Simulation summary

B4UW (space group Cmmm), strontium-on-uranium substitution (Sr_U), on 1 of 4 sublattice sites by HSE06 (remark: doubtful: it includes the strain energy of another functional's geometry) → energy of substitution 2.72 eV
Ba5Ga5Sn (space group P-6m2), lead-on-gallium substitution (Pb_Ga) (3-fold site), on 1 of 20 sublattice sites by PBEsol → energy of substitution 0.10 eV
ScSe7Y4 (space group Cm), sulfur-on-selenium substitution (S_Se) (site 5 of 7), on 1 of 21 sublattice sites by PBEsol → energy of substitution -0.39 eV
N2Si (space group Pa-3), silver-on-silicon substitution (Ag_Si), on 1 of 16 sublattice sites by PBEsol → energy of substitution 7.94 eV
LaRhNiP2 (space group Cmme), Al substituting for Ni, 1 in 6 by PET-OMat-S (machine-learned potential) → energy of substitution 1.52 eV
AlAu2CuTe4 (space group I-42m), tin-on-copper substitution (Sn_Cu), on 1 of 4 sublattice sites by SCAN+rVV10 (remark: doubtful: it includes the strain energy of another functional's geometry) → energy of substitution 0.27 eV
Cs3PoSe (space group P-6), arsenic-on-polonium substitution (As_Po) (site 2 of 2), on 1 of 6 sublattice sites by PBEsol → energy of substitution 2.46 eV
HfPtTe8Zr2 (space group P3m1), bismuth-on-tellurium substitution (Bi_Te) (site 3 of 8), on 1 of 32 sublattice sites by r²SCAN+D3(BJ) → energy of substitution 1.67 eV
NaPZn (space group P63/mmc), aluminum-on-zinc substitution (Al_Zn), on 1 of 8 sublattice sites by PBEsol → energy of substitution 0.91 eV
L12 InPt3 (space group Pm-3m), rhodium-on-indium substitution (Rh_In), on 1 of 8 sublattice sites by r²SCAN (remark: doubtful) → energy of substitution 2.31 eV
HfN4Ti4 (space group I4/m), lead-on-titanium substitution (Pb_Ti), on 1 of 16 sublattice sites by r²SCAN+SOC (remark: doubtful: it includes the strain energy of another functional's geometry) → energy of substitution 7.95 eV
Cu2Al3 (space group P-3m1), Pb substituting for Cu, 1 in 12 by r²SCAN-L → energy of substitution 3.43 eV
PtRu5 (space group P-62m), iridium-on-ruthenium substitution (Ir_Ru) (next to 3 Pt and 9 Ru), on 1 of 30 sublattice sites by HSE06 → energy of substitution 0.07 eV
Al6Cu3Rh (space group P3m1), gallium-on-aluminum substitution (Ga_Al) (site 1 of 6), on 1 of 18 sublattice sites by LDA (remark: doubtful: it includes the strain energy of another functional's geometry) → energy of substitution 0.22 eV
Mo6TaV (space group P4/mmm), hafnium-on-tantalum substitution (Hf_Ta), on 1 of 4 sublattice sites by r²SCAN-L (remark: doubtful: it includes the strain energy of another functional's geometry) → energy of substitution 0.36 eV
CdZn3STe3 (space group Pm), Br substituting for Te (site 3 of 6), 1 in 12 by PET-OMat-S (machine-learned potential) → energy of substitution -0.06 eV
Pt3Au (space group Cmmm), Ag substituting for Au, 1 in 8 by PBEsol → energy of substitution -0.19 eV
SnSi5C6 (space group C222), N substituting for C (next to 4 Si), 1 in 12 by HSE06 (remark: doubtful: it includes the strain energy of another functional's geometry) → energy of substitution -0.01 eV
Mg2YBiO6 (space group R3), Sb substituting for Bi, 1 in 4 by PBEsol → energy of substitution -2.19 eV
dicalcium stannate (Ca2SnO4) (space group Pbam), zirconium-on-tin substitution (Zr_Sn), on 1 of 4 sublattice sites by r²SCAN → energy of substitution -5.18 eV
HgPb5Te6 (space group C2/m), selenium-on-tellurium substitution (Se_Te) (site 1 of 2), on 1 of 24 sublattice sites by PET-MAD-S 1.6 (machine-learned potential) → energy of substitution -0.20 eV
Ag2MgSn (space group P4/mmm), aluminum-on-tin substitution (Al_Sn), on 1 of 8 sublattice sites by HSE06 → energy of substitution 0.12 eV
C2Hf4Si (space group P21/m), boron-on-carbon substitution (B_C), on 1 of 8 sublattice sites by PBEsol → energy of substitution 0.96 eV
Bi2Rh3S2 (space group I213), bromine-on-sulfur substitution (Br_S), on 1 of 8 sublattice sites by optB88-vdW (remark: doubtful: it includes the strain energy of another functional's geometry) → energy of substitution 0.73 eV
Al6C3N2 (space group R-3m), selenium-on-nitrogen substitution (Se_N), on 1 of 8 sublattice sites by optB88-vdW (remark: doubtful: it includes the strain energy of another functional's geometry) → energy of substitution 3.56 eV
ZrI2Cl (space group Ama2), Ta substituting for Zr, 1 in 8 by r²SCAN+SOC (remark: doubtful: it includes the strain energy of another functional's geometry) → energy of substitution 2.95 eV
alpha-PbO2-type germanium oxide (space group Pbcn), selenium-on-germanium substitution (Se_Ge), on 1 of 8 sublattice sites by PET-OMat-S (machine-learned potential) → energy of substitution 4.16 eV
Ga6PdRu5 (space group C2/m), zinc-on-gallium substitution (Zn_Ga) (next to 6 Ga, 1 Pd and 7 Ru), on 1 of 12 sublattice sites by optPBE-vdW (remark: doubtful: it includes the strain energy of another functional's geometry) → energy of substitution 0.62 eV
AgInSe2 (space group R-3m), Mg substituting for Ag, 1 in 7 by optB88-vdW (remark: doubtful: it includes the strain energy of another functional's geometry) → energy of substitution -2.31 eV
ScO2 (space group C2/m), Lu substituting for Sc, 1 in 8 by mBEEF (remark: doubtful: it includes the strain energy of another functional's geometry) → energy of substitution 0.02 eV
AsC2Hf4Sb (space group P-6m2), niobium-on-hafnium substitution (Nb_Hf) (site 1 of 2), on 1 of 16 sublattice sites by r²SCAN → energy of substitution 0.62 eV
Al5Ga3N4P4 (space group Pm), mercury-on-gallium substitution (Hg_Ga) (next to 3 N and 1 P), on 1 of 6 sublattice sites by GAM → energy of substitution 2.31 eV